Computed values

ordered Hf0.5Ti0.5O2 [P1] (absolute temperature 300 K) was studied in r2SCAN, where its median phonon MFP for thermal transport equals 39 nm, its median speed of heat-carrying phonons equals 2.8 km s⁻¹ and its median τph (heat carriers) equals 13 ps.
delafossite LaCuO2 [R-3m] (at 300 K) was studied in r2SCAN, where its median phonon MFP for thermal transport equals 190 nm, its median speed of heat-carrying phonons equals 3.0 km s⁻¹ and its median τph (heat carriers) equals 61 ps.